Computed values

| crystal | space group | case | measured | functional | remark | result |
|---|---|---|---|---|---|---|
| rhombohedral In2(CN2)3 | R-3c | - | - | r2SCAN+rVV10 | - | mass density 3.80 g/cm³; energy relative to the most stable decomposition products 1 meV/atom; cohesive energy Ec 5.27 eV/atom |
| monoclinic HfTe3 | P2_1/m | - | - | optB86b-vdW | - | mass density 8.10 g/cm³; energy relative to the most stable decomposition products -8 meV/atom; Fermi-level density of states 0.34 per eV per atom |
| Mg2Sn3Se6S2 | P213 | - | - | r2SCAN+rVV10 | - | total magnetic moment per atom 0.00 μ_B/atom |
| tetragonal ZnBe3Te4 | I-42m | - | - | r2SCAN+rVV10 | - | theoretical smallest direct gap 2.33 eV |
| cubic Lu2Y2C3 | I2_13 | - | - | r2SCAN+rVV10 | - | mass density 8.14 g/cm³; energy relative to the most stable decomposition products 33 meV/atom; cohesive energy Ec 6.32 eV/atom |
| La3AsS3 | R3c | - | - | r2SCAN | - | mass density 5.59 g/cm³; energy relative to the most stable decomposition products 3 meV/atom; cohesive energy Ec 5.67 eV/atom |
| orthorhombic Mg2AlGe2P5 | C222_1 | - | - | r2SCAN | - | mass density 2.87 g/cm³; energy relative to the most stable decomposition products 14 meV/atom; cohesive energy Ec 3.63 eV/atom |
| monoclinic Al3NbO4(PO4)2 | P2/c | - | - | r2SCAN | - | E_f -2.89 eV/atom |
| orthorhombic TiSi2O6 | Pbcn | - | - | HSE06 | - | E_f -2.97 eV/atom |
| tetragonal Sr2Ag2SeSF2 | P4mm | - | - | evGW0 from r2SCAN | - | minimum vertical QP gap in eigenvalue-only self-consistent GW with fixed W (evGW0) 2.74 eV |
| monoclinic Cs2GeSi | C2/c | - | - | r2SCAN+rVV10 | - | cell volume per atom 38.8 Å³/atom |
| hexagonal GaV3O9 | P6_3/m | - | - | r2SCAN | - | total magnetic moment per atom 0.00 μ_B/atom |
| tetragonal BaSr2AgCdS3F3 | P-4m2 | - | - | G0W0 with spin-orbit coupling | - | theoretical band gap 2.86 eV |
| MnTa3O6 | Immm | (101) surface | - | r2SCAN | - | work function φ 3.34 eV |
| tetragonal SbB4As3O16 | P-4 | - | - | r2SCAN | - | E_f -1.80 eV/atom |
| Sm2Ge2O7 | Fd-3m | neutral O vacancy, O-rich | - | r2SCAN | - | formation enthalpy 5.44 eV |
| monoclinic AgAl6O9 | P2/m | - | - | r2SCAN | - | cell volume per atom 10.8 Å³/atom |
| monoclinic RhBi2(100) surface | - | - | - | r2SCAN | - | surface energy 0.75 J m-2 |
| SrB2S4 | P21/c | - | - | r2SCAN | - | compression modulus 51 GPa |
| orthorhombic SrPoO3(010) surface | Pna2_1 | - | - | r2SCAN | - | surface energy 0.64 J m-2 |
| Ruddlesden-Popper Sr2TiO4 | - | - | - | the study of doping limits (r2SCAN+rVV10, against HSE06's band edges) | - | EF − EV at the p-type doping limit 0.81 eV; n-type doping limit (E_CBM − EF) -1.53 eV |
| monoclinic In2Ge2O7 | - | - | band gap 4.43 eV | HSE06 | - | theoretical band gap 3.87 eV |
| triclinic KRe8Te8Se8Cl31 | P1 | - | - | HSE06+D3 | - | theoretical band gap 1.85 eV |
| cubic MgPdIn | F-43m | - | - | PBEsol | - | E_f -0.44 eV/atom |
| triclinic Hf2Zr4SiBr12(10-1) surface | P-1 | - | - | r2SCAN+rVV10 | perhaps lowered by a distortion | surface energy 0.30 J m-2 |
| rhombohedral CsNaIn2O4 | R-3m | - | - | r2SCANh | - | total magnetic moment per atom 0.00 μ_B/atom |
| monoclinic Mg2As2O7 | C2/c | - | - | r2SCAN | - | compression modulus 111 GPa |
| InGeSiAs | Cc | - | - | r2SCAN | - | mass density 4.83 g/cm³; cohesive energy Ec 3.48 eV/atom |
| monoclinic Na2Sr4(O2)5 | C2/m | - | - | r2SCAN | - | cell volume per atom 13.7 Å³/atom |
| tetragonal Ni3Al2 | I4/mmm | - | - | r2SCAN | - | E_f -0.54 eV/atom |
| orthorhombic SrSF | Cmce | - | - | r2SCAN, with faces that a learned potential relaxed and DFT didn't | - | energy of formation of a 5 nm nanocrystal based on surface slabs optimised with an ML potential instead of DFT -2.832 eV/atom |
| triclinic Mg4HfSn4GeF30 | P1 | - | - | r2SCAN | - | mass density 4.12 g/cm³; energy relative to the most stable decomposition products 29 meV/atom; cohesive energy Ec 4.60 eV/atom |